Computed values

With rigid-ion Morse (force field), we obtain for O8 Si1 Sn3 in #71 a transverse elastic wave velocity in the polycrystal of 4.227 km/s and a θ$_{D}$ from the mean sound velocity of 629.7 K.
With PBE, we obtain for the (10$\bar{1}$1) surface of As3 Sn4 in #166 (10.7-Å-thick slab) a vacuum work function of 4.4 eV.